fluorinated wurtzite ZnO(10-10) with 11.9 F per nm², surface Zn atom (bonded to 2 O and F, and to I of the adsorbate; 1.1 Å below the adsorbate-free surface's top heavy atom) beside reacted SiH2I2 (split into FH2ISi (with F from the slab, with no bond to the surface) and I (on Zn)), at a coverage of 0.75/nm² | PBEsol ΔSCF on r2SCAN+rVV10 geometries (remark: its lab check passed, but had no case like this; the surface is metastable, as it has a lower form; other products may be lower) | Zn 2p3/2 core-level shift with respect to the substrate line: 0.26 eV